First-principles data

According to RPBE, diplatinum silicide (I4/mmm) (under uniaxial tension along [001], all other stress components relaxed) (remark: the same calculation in r2SCAN missed its lab check; in r2SCAN an instability sets in before the peak) has a tensile σ_ideal (first true-stress peak) of 30.1 GPa.
According to DFT-r2SCAN, indium monoarsenide (F-43m) (uniaxial tension along [111] superimposed on a constant hydrostatic pressure of 8 GPa, other stress components relaxed, stress and strain relative to the hydrostatic state) (remark: not checked against measurements) has a tensile σ_ideal (first true-stress peak) of 19.3 GPa and an engineering tensile strain at peak stress of 25 %.
According to DFT-r2SCAN, an ordered alloy with Y substituting for 1 of 16 Mo atoms in molybdenum (Im-3m) (neutral Mo15Y supercell, space group Pm-3m, uniaxial tension along [100], transverse stresses relaxed) (remark: not checked against measurements; earlier instabilities weren't tested) has a tensile σ_ideal (first true-stress peak) of 25.5 GPa, an engineering tensile strain at peak stress of 12.5 % and a Δσ_ideal/σ_ideal(pure host) of -19.2 %.
According to DFT-PBEsol, tantalum(IV) carbide (Fm-3m) (under uniaxial tension along [110], all other stress components relaxed) (remark: the same calculation in r2SCAN missed its lab check; in r2SCAN an instability sets in before the peak) has a tensile σ_ideal (first true-stress peak) of 65.7 GPa.
At the DFT-PBEsol level, an ordered alloy with Co substituting for 1 of 8 Ti atoms in titanium(III) nitride (Fm-3m) (neutral Ti7CoN8 cell of symmetry Fm-3m, in tension along [100], other stresses relaxed) (remark: not checked against measurements; earlier instabilities weren't tested; the pure host has one before its peak) shows a tensile σ_ideal (first true-stress peak) of 30.7 GPa, an engineering tensile strain at peak stress of 12.5 % and a Δσ_ideal/σ_ideal(pure host) of -13.7 %.
At the DFT-r2SCAN level, an ordered alloy with Zn substituting for 1 of 16 Ge atoms in germanium (Fd-3m) (electrically neutral F-43m cell of Ge15Zn, tensile test along [111], fully relaxed apart from the imposed strain) (remark: not checked against measurements; earlier instabilities weren't tested) shows a tensile σ_ideal (first true-stress peak) of 14.0 GPa, an engineering tensile strain at peak stress of 20 % and a Δσ_ideal/σ_ideal(pure host) of -4.0 %.
At the RPBE level, the (101)[010] symmetric tilt grain boundary in C11b MoSi2 (pulled along its normal at 0 K with the lateral lattice held, 30-site bicrystal 3.2 Å across at its narrowest with boundaries 15 Å apart, 450 eV cutoff) (remark: not checked against measurements; usually a few % past an instability) shows an ideal tensile strength σ_max (peak normal stress) of 35.1 GPa.
According to DFT-PBEsol, GaN (F-43m) (in tension along [110], other stresses relaxed) (remark: the same calculation in r2SCAN missed its lab check) has a tensile σ_ideal (first true-stress peak) of 32.6 GPa.
According to DFT-PBEsol, the Σ19 (331)[1-10] symmetric tilt grain boundary in fcc Ir (pulled along its normal at 0 K with the lateral lattice held, 28-site bicrystal 2.7 Å across at its narrowest with boundaries 13 Å apart, 450 eV cutoff) (remark: not checked against measurements; usually a few % past an instability) has an ideal tensile strength σ_max (peak normal stress) of 39.2 GPa.
According to RPBE, Ta segregated to a substitutional site at the Σ5 (210)[001] STGB in fcc Cu (tantalum at an areal density of one atom per 0.14 nm² of interface, tensile loading normal to the interface at 0 K, no transverse strain allowed, 30-site bicrystal with a minimum width of 3.6 Å and interfaces 12 Å apart) (remark: not checked against measurements; usually a few % past an instability) has an ideal tensile strength σ_max (peak normal stress) of 16.4 GPa.
At the DFT-r2SCAN level, niobium trialuminide (I4/mmm) (D0₂₂, [100] uniaxial-stress tension (transverse and shear stresses zero)) (remark: this method missed its lab check; in r2SCAN an instability sets in before the peak) shows a tensile σ_ideal (first true-stress peak) of 24.8 GPa and a normalised ideal strength σ_id/E of 0.110.
According to DFT-r2SCAN, an ordered alloy with Pb on 1 of 16 W sites in W (Im-3m) (neutral W15Pb cell of symmetry Pm-3m, in tension along [100], other stresses relaxed) (remark: not checked against measurements; earlier instabilities weren't tested) has a tensile σ_ideal (first true-stress peak) of 23.1 GPa, an engineering tensile strain at peak stress of 17.5 % and a Δσ_ideal/σ_ideal(pure host) of -28.5 %.
According to RPBE, beryllium telluride (F-43m) (under uniaxial tension along [111], all other stress components relaxed) (remark: the same calculation in r2SCAN missed its lab check) has a tensile σ_ideal (first true-stress peak) of 8.49 GPa.
According to RPBE, beryllium selenide (F-43m) (under uniaxial tension along [100], all other stress components relaxed) (remark: the same calculation in r2SCAN missed its lab check; in r2SCAN an instability sets in before the peak) has a tensile σ_ideal (first true-stress peak) of 32.1 GPa.
At the RPBE level, aluminium arsenide (F-43m) (uniaxial tension along [100] superimposed on a constant hydrostatic pressure of 4 GPa, other stress components relaxed, stress and strain relative to the hydrostatic state) (remark: not checked against measurements; in r2SCAN an instability sets in before the peak) shows a tensile σ_ideal (first true-stress peak) of 23.9 GPa and an engineering tensile strain at peak stress of 30 %.
At the DFT-r2SCAN level, Ga2O3 (R-3c) (corundum-type structure, in tension along [10-10], other stresses relaxed) (remark: this method missed its lab check) shows a tensile σ_ideal (first true-stress peak) of 16.9 GPa and a normalised ideal strength σ_id/E of 0.056.
At the HSE06 on r2SCAN geometries level, BN (P63mc) (wurtzite structure, in tension along [2-1-10], other stresses relaxed) (remark: the same calculation in r2SCAN missed its lab check; in r2SCAN an instability sets in before the peak) shows an estimated ideal tensile strength σ_ideal at the r2SCAN peak-stress strain of 100.7 GPa.
According to DFT-r2SCAN, zirconium(III) nitride (Fm-3m) (uniaxial tension along [111] superimposed on a constant hydrostatic pressure of 8 GPa, other stress components relaxed, stress and strain relative to the hydrostatic state) (remark: not checked against measurements; in r2SCAN an instability sets in before the peak) has a tensile σ_ideal (first true-stress peak) of 105.0 GPa and an engineering tensile strain at peak stress of 42.5 %.
At the RPBE level, TaSi2 (P6222) (C40 structure, in tension along [2-1-10], other stresses relaxed) (remark: the same calculation in r2SCAN missed its lab check) shows a tensile σ_ideal (first true-stress peak) of 26.6 GPa.
According to DFT-PBEsol, titanium disilicide (Cmcm) (C49 phase (a < c < b setting), uniaxial tensile stress along [010], all other stress components relaxed) (remark: the same calculation in r2SCAN missed its lab check) has a tensile σ_ideal (first true-stress peak) of 23.5 GPa.
At the RPBE level, hafnium disilicide (Cmcm) (C49 (axes c < a < b), relaxed uniaxial tension in the [001] direction) (remark: the same calculation in r2SCAN missed its lab check; in r2SCAN an instability sets in before the peak) shows a tensile σ_ideal (first true-stress peak) of 23.4 GPa.
According to HSE06 on r2SCAN geometries, magnesium difluoride (P42/mnm) (rutile-type structure, uniaxial tension along [001], other stresses relaxed) (remark: the same calculation in r2SCAN missed its lab check; in r2SCAN an instability sets in before the peak) has an estimated ideal tensile strength σ_ideal at the r2SCAN peak-stress strain of 22.9 GPa.
According to DFT-PBEsol, titanium(IV) oxide (P42/mnm) (rutile-type structure, uniaxial tension along [100], other stresses relaxed) (remark: the same calculation in r2SCAN missed its lab check; in r2SCAN an instability sets in before the peak) has a tensile σ_ideal (first true-stress peak) of 32.3 GPa.